First-principles data

| Compound | Space group | Method | Energy of formation [eV/atom] |
|---|---|---|---|
| ordered Hf0.5Zr0.5Au3 | C2/m | r²SCAN | -0.47 |
| Rb2AuF6 | C2/m | r²SCAN | -2.07 |
| BaRhCu2 | R3m | r²SCAN | -0.12 |
| RbPbVBr6 | C2 | r²SCAN+U+rVV10 | -1.22 |
| Tl2Ag2HgF6 | C2/m | r²SCAN | -1.53 |
| Ba3Ga4Ge4 | C2/m | r²SCAN | -0.53 |
| Ca2Ga3Sn | Cm | r²SCAN | -0.52 |
| LaAu2Si | Cmcm | r²SCAN | -0.68 |
| YHfRh | Pnma | r²SCAN | -0.67 |
| BaHo2NiO5 | Immm | r²SCAN+U | -3.17 |
| HfRuIr2 | P4/mmm | r²SCAN | -0.65 |
| Sc5NiPt4 | P4/mmm | r²SCAN | -1.14 |